{"formula": "Ta2Ti2CN", "sg": "P3m1", "xc": "SOGGA", "density of states within about 0.2 eV of the Fermi energy [states/eV per atom]": 0.665}
{"formula": "Al4NAs3", "sg": "Amm2", "xc": "DFT-r2SCAN", "volume [A^3/atom]": 19.2}
{"formula": "Ga3N2As", "sg": "P63mc", "xc": "r²SCAN+rVV10", "calculated band-gap energy [eV]": 0.00}
{"formula": "Ca2MgN6C6O6", "sg": "R-3", "xc": "DFT-r2SCAN", "harmonic mean of the directional hole effective masses [m₀]": 2.506}
{"formula": "LaIrSiN", "sg": "P4/nmm", "xc": "MACE-MPA-0 (machine-learned potential)", "lowest optical phonon frequency at Γ (imaginary shown as negative) [cm-1]": 65.61}
{"formula": "Hg6Se4TeS", "sg": "Cm", "xc": "DFT-r2SCAN", "E_form [eV/atom]": -0.23}
{"formula": "Sc4Au6CuAg", "sg": "I4mm", "xc": "DFT-r2SCAN", "density of states within about 0.4 eV of the Fermi energy [states/eV per atom]": 0.334, "highest phonon frequency at q = 0 for the cell used in the calculation [cm-1]": 242.4, "formation energy referenced to the P4mm phases of Sc2Au3Ag and Sc2Au3Cu [meV atom⁻¹]": 5.544}
{"formula": "InBSb2", "sg": "P-4m2", "case": "-1.6% uniaxial deformation along [001]", "xc": "DFT-PBEsol", "length of lattice vector a [Å]": 4.076, "c-axis lattice parameter [Å]": 6.073, "density ρ [g/cc]": 6.074, "average distance from each atom to its closest neighbor [Å]": 2.460, "shortest In–neighbor distance in the first coordination shell [Å]": 2.743, "first-shell In bond distance (max.) [Å]": 2.743}